Simulation summary

hydroxylated (-111) surface of monoclinic HfO2 with 2.3 terminal and 2.3 bridging OH groups per nm², surface O atom (bonded to 3 Hf, and to Ta of the adsorbate; 1.1 Å below the adsorbate-free surface's top heavy atom) beside the adsorbed product of the step O-Ta(NMe2)4* + H2O → O-Ta(NMe2)3(OH)* + HNMe2 (earlier: Ta(NMe2)5 binds at O-H and loses NMe2 as HNMe2), surface coverage 0.76 nm⁻² by r²SCAN+rVV10 (remark: the product may have lower forms) → shortest O–Hf bond length 2.24 Å, longest O–Hf bond length 2.31 Å, surface–adsorbate O–Ta bond length 2.16 Å